Simulation summary

With r2SCAN+SOC, we obtain for a Se-for-Te substitution (Se_Te) (site 1 of 3) in a sheet of Ta2Te3 (1 in 18) (remark: doubtful: it includes the strain energy of another functional's geometry) a substitution energy of -0.70 eV.

With HSE06, we obtain for the (101) face of tetragonal AlAu4Y5 [P4/mmm, No. 123] (3.5 Å film) a density of states within about 0.2 eV of the Fermi level of 1.050 states/eV per atom.

Calculations on the (100) face of tetragonal Zn2SnCdTe4 [I-4, No. 82] (13.0 Å film) with HSE06 (remark: doubtful: the cells may differ in a second way, such as a distortion that only some of them made, so their differences needn't come from the stated change) yield a theoretical smallest direct gap of 1.359 eV.

With AM05, we obtain for a vanadium-for-Ti substitution in cubic AlTi3C [Pm-3m, No. 221] (1 in 24) a density of states within about 0.4 eV of the Fermi level of 0.723 states/eV per atom.

With HSE06, we obtain for the (001) face of orthorhombic PdZrSb [Pnma, No. 62] (7.9 Å film) a work function of 3.66 eV.

With HSE06, we obtain for a neutral N-on-C antisite in Ti6CN [P-31c] (48-atom cell, from the pure elements) (remark: doubtful: it includes the strain energy of another functional's geometry) a defect formation energy of -2.21 eV.

With vdW-DF3-opt2, we obtain for the (001) face of tetragonal Sn6Rh4Ba [I-42m, No. 121] (4.8 Å film) (remark: doubtful: it includes the strain energy of another functional's geometry) a surface energy of 1.11 J/m².

Calculations on a sheet of Sb2Se3 with PBEsol yield an ionization potential of 5.17 eV.

With r2SCAN+SOC, we obtain for a Rh-for-Sn substitution (Rh_Sn) (6-fold site) in hexagonal Sn3Pt2 [P63/mmc, No. 194] (5.56% Rh) a density of states within about 0.4 eV of the Fermi level of 0.370 states/eV per atom.

With HSE06, we obtain for a neutral In vacancy in InGaAl2P4 [P-4m2] (32-atom cell) a theoretical gap between filled and empty levels of 0.000 eV.

With LDA, we obtain for the (001) face of cubic InRh4Se8 [F-43m, No. 216] (5.3 Å film) a density of states within about 0.2 eV of the Fermi level of 0.661 states/eV per atom.

Calculations on an Au-for-Mg substitution (Au_Mg) in orthorhombic Al2MgO4 [Cmcm, No. 63] (1 in 10) with HSE06 (remark: doubtful: it includes the strain energy of another functional's geometry) yield a substitution energy of 8.50 eV.

With PBEsol, we obtain for N substituting for C (site 7 of 8) in TaSi7C8 [R3m] (12.5% N) a density of states within about 0.4 eV of the Fermi level of 0.119 states/eV per atom.

With r2SCAN, we obtain for a neutral Mg vacancy (V_Mg) (site 2 of 2) in monoclinic MoMg3N4 [C2/m, No. 12] (48-atom cell, from the pure elements) a defect formation energy of 6.50 eV.

With HSE06, we obtain for the (001) face of monoclinic Bi2In3La [C2/c, No. 15] (4.6 Å film) a theoretical smallest direct gap of 0.422 eV.

With HLE17, we obtain for the (101) face of tetragonal Ba5O4 [I4/m, No. 87] (9.3 Å film) an electron affinity of 2.38 eV.

Calculations on a neutral Pt vacancy (site 1 of 3) in La2Pt4AuSn3 [P-4m2] (30-atom cell) with HISS yield a density of states within about 0.4 eV of the Fermi level of 0.436 states/eV per atom.

With HSE06, we obtain for monoclinic InCu2Se2S [Cc, No. 9] a density of states within about 0.4 eV of the Fermi level of 0.393 states/eV per atom.

With PBEsol, we obtain for monoclinic Cu2LuLaO5 [Cm, No. 8] a density of states within about 0.4 eV of the Fermi level of 0.245 states/eV per atom.

With LDA, we obtain for a Pb-for-Ga substitution (Pb_Ga) in SC16 GaAs [Pa-3, No. 205] (1 in 16) (remark: doubtful: it includes the strain energy of another functional's geometry) a substitution energy of 1.21 eV.

Calculations on BeHg2Te3 [Cmc21] with r2SCAN+rVV10 yield a hole mass (harmonic mean over directions) of 0.171 m_e.

With PBEsol, we obtain for the (11-20) face of trigonal Zn3Au2 [P-3m1, No. 164] (8.6 Å film) (remark: doubtful) a density of states within about 0.2 eV of the Fermi level of 0.319 states/eV per atom.

Calculations on an Ag-for-Pb substitution (Ag_Pb) (3-fold site) in minium (Pb3O4) (1 in 12) with r2SCAN+rVV10 yield a net spin moment of the cell of 1 μB and a largest spin moment on one atom of 0.418 μB.

Calculations on the (110) surface of Y5CuGa4 [P4/mmm] (4.9 Å film) with PET-MAD-S 1.6 (machine-learned potential) yield a surface energy of 1.07 J/m².